Computed values

Within HSE06+D3, CdGa2SnP4 [I-42m] is found to have an energy of formation of -0.29 eV per atom.
Pd₂Zn [No. 62] was studied in r²SCAN, where its energy of formation equals -0.48 eV per atom.
Cs₂GaF₅ [No. 62] was studied in r2SCAN+rVV10, where its energy of formation equals -3.11 eV per atom.
Within r²SCAN, ScMg₁₁Cd [No. 12] is found to have an energy of formation of 0.01 eV per atom.